| Compound | Space group | Theory | Result |
|---|---|---|---|
| La2RuSn2 | C2/m | r2SCAN | first-neighbor distance r(Ru–Sn) 2.65 angstrom; first-neighbor distance r(La–Ru) 3.18 angstrom; first-neighbor distance r(La–Sn) 3.22 angstrom |
| AlCuY2 | No. 38 | r2SCAN | first-neighbor distance r(Cu–Al) 2.63 angstrom; first-neighbor distance r(Y–Al) 3.04 angstrom; first-neighbor distance r(Y–Cu) 3.04 angstrom |
| Tl2OHBr | No. 11 | r²SCAN+rVV10 | first-neighbor distance r(O–H) 0.97 angstrom; first-neighbor distance r(Tl–O) 2.55 angstrom; first-neighbor distance r(H–Br) 2.78 angstrom |
| C11H11N3O3 | P21 | r²SCAN+rVV10 | first-neighbor distance r(H–N) 1.01 angstrom; first-neighbor distance r(C–H) 1.08 angstrom; first-neighbor distance r(H–O) 1.13 angstrom; first-neighbor distance r(O–N) 1.23 angstrom; first-neighbor distance r(C–O) 1.31 angstrom; first-neighbor distance r(C–N) 1.33 angstrom |